Simulation summary

formula & space group & system & theory & remark & electron affinity χ [eV] \\
\hline
Ra2Sn & Fm-3m & (111) surface, 9.8 Å film & HSE06 & doubtful: this k-mesh is coarse for a metal & 1.99 \\
(100) K$_{2}$HOBr surface & P2$_{1}$/m & 6.3 Å film & HSE06 & - & 0.89 \\
(100) stannite Ag$_{2}$CdGeSe$_{4}$ surface & - & 11.7 Å film & HISS+SOC & - & 4.90 \\
(010) BeHgS$_{2}$ surface & Pmn2$_{1}$ & 22.9 Å film & HISS & - & 3.82 \\
AgCuIn2Se4 & I-42m & (100) surface, 5.9 Å film & HSE06 & - & 4.75 \\
(010) CuMnBiSe$_{3}$ surface & P2$_{1}$/m & 7.8 Å film & HSE06 & not the ground state & 4.04 \\
HfZrSnS$_{6}$ & R3 & sheet, 1 layer & r2SCAN+D3(BJ) & - & 5.85 \\
TlCO2H(001) & #52 & 5.8 Å thin film & HISS+SOC & - & 3.35 \\